DFT results

Task: estimate the r2SCAN+rVV10 result for the etch step (*Ge)2(*GeH)Ge(OH) + HF(g) + HF(g) → (*Ge)2GeF(OH) + *GeH2 + HF(g) (HF breaking the Ge-Ge dimer bond, with a second HF as the proton's relay) on Ge(100)-(2×1), with one OH and one H on each dimer, and every OH on the same side of the row (at the Ge that starts bonded to O at 1.80, Ge at 2.44, Ge at 2.45 and Ge at 2.51 Å, whose 2.51 Å bond breaks, 1.28 nm² cell) (remark: this method missed its lab check on barriers; the relay never takes the proton).
Answer: activation energy from the adsorbed state 1.75 eV, E_TS (relative to separated reactants) 0.05 eV and activation barrier in the backward direction from an intermediate 1.52 eV

Task: estimate the r2SCAN+rVV10 result for antipolar Pbca-ZrO₂ with 3.12% of the host cations replaced by zinc and 1.56% of the oxygen sites left vacant to compensate (coherent with the (111) plane of the polar phase at +2% biaxial strain, in its own most stable orientation, one SQS supercell (Zr₃₁ZnO₆₃)).
Answer: CN_eff(Zn) 5.8, mean bond length around Zn 2.163 angstrom, CN_eff(Zr) 6.7, mean bond length around Zr 2.160 angstrom, CN_eff(O) 3.4 and mean bond length around O 2.160 angstrom

Q: What does rev-vdW-DF2//r2SCAN+rVV10 give for the reaction SnBr* + 3 F* → Sn vacancy + SnF3Br(g) at a top Sn atom (originally bonded to 6 F) on SnF4(001) (1.65 nm² cell) (remark: not checked against measurements)?
A: The etch product desorption energy is 3.19 eV.

Task: estimate the DD-RSH-CAM result for calcium on the aluminum site in indium aluminum arsenide In₃AlAs₄ (P-43m) (chemically ordered alloy) (remark: a further charge may be stable; this method missed its lab check).
Answer: highest stable defect charge state 0.00 e and minimum stable charge state -1 e